Compound & Case & Functional & Remark & Arrhenius activation energy for desorption of the gaseous product at 250 °C [eV] & log10 of the rate coefficient for desorption of the gaseous product in s⁻¹ at 250 °C \\
\hline
methylated amorphous SiO2 (a model of SiOCH), with 2.8 Si-CH3 and 1.4 OH per nm² & reaction OH* + aniline → NHPh* + H2O, 1.45 nm² cell, gas at 10 Pa & transition-state theory on ωB97M-V//r²SCAN+rVV10 & not checked against measurements; one patch of a glass that a learned potential made; the slab may have a lower form; with estimated vibrations & 0.37 & 13.0 \\